Computed values

[transition-state theory on rev-vdW-DF2//r2SCAN+rVV10] β-Si3N4(0001) with 6.0 × 10¹⁴ cm⁻² OH and 6.0 × 10¹⁴ cm⁻² NH, reaction O-H* + Ru(C6H6)(chd) → O-Ru(C6H6)(chd·H)* (Ru(C6H6)(chd) = (benzene)(1,3-cyclohexadiene)ruthenium), 1.50 nm² supercell, gas pressure 10 Pa (remark: this method missed its lab check on sticking probabilities; a lower path may exist; the product can fall back, so it assumes a further step that takes 1 s; the saddle may be that of another motion; the slab has a lower form): log10 of the net rate per site in s⁻¹ at 150 °C, ignoring competing reactions = -16.5, log10 of the net rate per site in s⁻¹ at 250 °C, ignoring competing reactions = -16.3, log10 of the net rate per site in s⁻¹ at 350 °C, ignoring competing reactions = -16.1, log10 of the net rate per site in s⁻¹ at 450 °C, ignoring competing reactions = -15.9